an O vacancy holding one H in amorphous InGaZnO4, mean over 5 sites with 2 Ga + 1 Zn around the site, Fermi level at the conduction band minimum, against ½O2 and ½H2 by HSE06 (remark: a learned potential made the glass; not checked against measurements) => defect formation energy E^f[X^q] for q = +1 3.06 eV
CCHCH(O)CH2CH2CH ring adsorbed on Ru(0001) by RPBE//rev-vdW-DF2 (remark: the same calculation in rev-vdW-DF2 missed its lab check) => formation energy relative to H2O(g), CH4(g) and H2(g) 7.59 eV
SiH3 adsorbed on Mo(110) precovered with 6.2 Br per nm², 1.12 nm² cell by RPBE//rev-vdW-DF2 (remark: the same calculation in rev-vdW-DF2 missed its lab check on clean surfaces; an adsorbed state may be short-lived) => formation energy relative to SiH4(g) and H2(g) -0.69 eV, change in E_ads with respect to the pristine surface (positive = less strongly bound) 0.92 eV
HCOO adsorbed on the Ir (111) facet by rev-vdW-DF2 (remark: this method missed its lab check) => formation energy relative to H2O(g), CH4(g) and H2(g) 1.11 eV
CH2CH adsorbed on the Rh (211) facet by rev-vdW-DF2 (remark: this method missed its lab check) => formation energy relative to CH4(g) and H2(g) 1.28 eV
SiCl3 on the Si-terminated C49-TiSi2(021) surface (a < c < b) by RPBE//rev-vdW-DF2 (remark: the same calculation in rev-vdW-DF2 missed its lab check) => formation energy relative to HCl(g), SiH4(g) and H2(g) -2.14 eV
oxygen interstitial (O_i) in a-In-Ga-Zn-O with In:Ga:Zn = 3:2:1, at a site where it rests at charge 0 as a peroxide ion, with O bonded to In at 2.11 Å, In at 2.34 Å, In at 2.56 Å, and O bonded to In at 2.17 Å, In at 2.26 Å, In at 2.31 Å, Fermi level at the conduction band minimum, against ½O2 by HSE06 (remark: a learned potential made the glass; not checked against measurements, and a related check on crystals missed; one site in one model) => defect formation energy E^f[X^q] for q = 0 1.12 eV
interstitial O in amorphous In-Ga-O with an In/Ga atomic ratio of 1/5, at a site where it rests at charge 0 as a peroxide ion, with O bonded to Ga at 1.88 Å, In at 2.13 Å, and O bonded to Ga at 1.96 Å, Ga at 1.98 Å, Fermi level at the conduction band minimum, against ½O2 by HISS (remark: a learned potential made the glass; not checked against measurements, and a related check on crystals missed; a single hole may be bound too weakly; one site in one model) => defect formation energy E^f[X^q] for q = -1 -0.72 eV